Within SevenNet-l3i5 (machine-learned potential), a silicon dopant on a phosphorus site (site 4 of 4) in orthorhombic ordered NbAs0.375P0.625 [Amm2, orthorhombic] (1 of 10 replaced) is found to have a substitution energy of 1.51 eV.
The (110) surface of Ca2Hf3O8 [C2/m] (5.5 Å film) was studied in N12 (remark: doubtful: it includes the strain energy of another functional's geometry), where its surface energy equals 1.07 J/m².
the tetragonal ordered NiGa0.8Al0.2 (110) surface [P4/mmm, tetragonal] (8.2-Å-thick slab) was studied in HSEsol (remark: doubtful: it includes the strain energy of another functional's geometry), where its surface energy equals 1.57 J/m².
Within PBEsol, Au substituting for Si in ThSi2-type YSi2 [I41/amd] (1 in 20) is found to have a density of states within about 0.4 eV of the Fermi level of 0.403 states/eV per atom.
Within OFR2, rhombohedral BaRh2Sb [R-3m, rhombohedral] (remark: doubtful: it includes the strain energy of another functional's geometry) is found to have an energy of formation of -0.54 eV per atom.
Within AM05, a scandium dopant on a titanium site in antiperovskite Ti3AlC (1 of 24 replaced) is found to have a density of states within about 0.4 eV of the Fermi level of 0.663 states/eV per atom.
Within HSE06, the neutral tin vacancy (site 2 of 3) in tetragonal Ca2CoSn8 [P4/mmm, tetragonal] (33-atom cell, μ_i = μ_i(pure element)) (remark: doubtful: it includes the strain energy of another functional's geometry) is found to have a defect formation energy of 0.43 eV.
Within MACE-MPA-0 (machine-learned potential), the monoclinic Pb2O3 (001) surface [P2_1/c, monoclinic] (3.6-Å-thick slab) is found to have a surface energy of 0.55 J/m².